Simulation summary

Nb4Au intermetallic (No. 69) by PET-OMat-S (machine-learned potential) → average volume per atom 18 Å³/atom
Ag2GeSe2Te (No. 44) by HSE06 (remark: doubtful) → computed energy gap 0.4 eV
ordered K0.5Rb1.5Sr2BiAs (No. 44) by PBEsol → reciprocal of the direction-averaged inverse hole effective mass 0.858 m₀, maximum phonon frequency at Γ (simulation cell) 156.2 cm-1, energy relative to the composition-weighted average of KRb3Sr4Bi4 and KRb3Sr4As4 in their I4mm forms 7.793 meV/atom
LiIn3Mn4Sn4 intermetallic (No. 107) by HSE06 → computed energy gap 0.0 eV
Ta3Pt (Pm-3n) by PET-MAD-S 1.6 (machine-learned potential) → incompressibility 182 GPa
Sc2HfIr2 intermetallic (No. 164) by vdW-DF3-opt2 → electronic density of states near the Fermi level (within about 0.2 eV) 0.596 states/eV per atom
VIr2Rh intermetallic (No. 123) by r²SCAN (remark: without LO-TO splitting) → highest-frequency Γ mode without LO–TO splitting 224 cm-1
Cu2AgAsTe4 (No. 121), -1.6% biaxial strain in the (001) plane by PBEsol → lowest Γ-point phonon frequency excluding acoustic modes (imaginary reported as negative) 38.36 cm-1